{"formula": "Al2CdO3S", "sg": "R-3m", "xc": "SCAN", "remark": "doubtful: it includes the strain energy of another functional's geometry", "energy relative to the composition-weighted average of CdAl2O4 and CdAl2S4 in their Fd-3m forms [meV/atom]": 183.2}